First-principles data

Within PBE, Si₂GeSn (Cm, #8) (-3.6% uniaxial deformation along [100]) is found to have a volume of 24.7 Å³ per atom.

A two-dimensional (2D) nanosheet of AsSbSTe₂ was studied in LAK (remark: doubtful), where its ionization potential equals 6.07 eV.